DFT results

Hf3Rh2Bi2 (I4/mmm)
functional: r²SCAN
net magnetization: 0.00 μ_B/atom